{"formula": "intermetallic YPt₂Cu", "sg": "I4/mmm, tetragonal", "xc": "DFT-LDA", "mean atomic volume [A^3/atom]": 16.1}
{"formula": "CaLaIrRuSn₂", "sg": "Pmm2, orthorhombic", "xc": "optB88-vdW", "electronic density of states near the Fermi level (within about 0.4 eV) [states/eV per atom]": 0.611, "mixing energy relative to CaLaRu₂Sn₂ and CaLaIr₂Sn₂ in the P4mm structure [meV per atom]": -10.09}
{"formula": "yttrium palladium zinc oxide (Y₂PdZnO₆)", "sg": "R3̄, rhombohedral", "xc": "PBEsol+DMFT", "largest long-lived d-shell local moment in the paramagnetic state [μB]": 0.000, "largest instantaneous d-shell moment m_inst [μB]": 1.106}
{"formula": "dhcp Pd", "sg": "P63/mmc", "case": "-1.6% uniaxial strain along [11-20]", "xc": "DFT (PBEsol)", "remark": "without LO-TO splitting", "highest phonon wavenumber at q = 0 (without LO–TO splitting) [cm⁻¹]": 230}
{"formula": "intermetallic MgYZn₂In", "sg": "I4̄m2, tetragonal", "xc": "AM05", "lowest Γ-point phonon frequency excluding acoustic modes (imaginary reported as negative) [cm⁻¹]": 99.97}
{"formula": "Mo₂S₃Te", "sg": "Pm, monoclinic", "xc": "rVV10", "heat of formation [eV/atom]": -0.75}
{"formula": "Al₄PAs₃", "sg": "Amm2, orthorhombic", "case": "pressurized to 2 GPa", "xc": "DFT (PBEsol)", "mean atomic volume [A^3/atom]": 21.7}
{"formula": "α-tin", "case": "[001] axis strained uniaxially by +1.6%", "xc": "TM", "electronic density of states near the Fermi level (within about 0.2 eV) [states/eV per atom]": 0.040, "energy difference ΔE with respect to the unstrained lattice [meV per atom]": 0.720, "uniaxial stress (tension positive) [GPa]": 0.630}
{"formula": "intermetallic WPtCu", "sg": "P4/nmm, tetragonal", "xc": "AM05", "mean atomic volume [A^3/atom]": 13.9}
{"formula": "intermetallic NbMo₂", "sg": "Fd3̄m, cubic", "xc": "DFT (PBEsol)", "remark": "doubtful", "electron mean free path (EMFP) at room temperature [nm]": 0.903}
{"formula": "Cd5S2Te3", "sg": "Imm2", "xc": "PET-OMat-S+D3(BJ) (machine-learned potential)", "lowest Γ-point phonon frequency excluding acoustic modes (imaginary reported as negative) [cm⁻¹]": 24.63, "directionally averaged lattice thermal conductivity κL at room temperature [W/m·K]": 2.476, "mean phonon thermal conductivity κph at room temperature, excluding phonon-isotope scattering [W/m·K]": 2.504}
{"formula": "intermetallic ScAgIn₂", "sg": "Fm3̄m, cubic", "xc": "HSE03", "lowest Γ-point phonon frequency excluding acoustic modes (imaginary reported as negative) [cm⁻¹]": 82.34}